isolated slab with 12 metal-atom layers built from bulk ferroelectric Pca21 ZrO2 in the (011) orientation, polar c axis, 1 O²⁻ moved from the negative face to the positive face per 1×2 surface supercell of 76 Å² by r2SCAN+rVV10 (remark: not checked against measurements; the k-mesh can miss a band edge) → ionisation potential at the positive polar surface 5.79 eV, ionisation potential at the negatively polarised face 5.88 eV, electron affinity of the positive polar surface 2.39 eV, electron affinity of the negative polar surface 2.47 eV, calculated band gap (counting any surface states) 3.4 eV
isolated slab with 8 metal-atom layers built from bulk ferroelectric Pca21 HfO2 in the (100) orientation, uncapped clean surfaces, c-axis polar by r2SCAN+rVV10 (remark: the same calculation in HSE06 missed its lab check; the k-mesh can miss a band edge) → ionisation energy I from bulk Ev (mean of top and bottom faces) 8.04 eV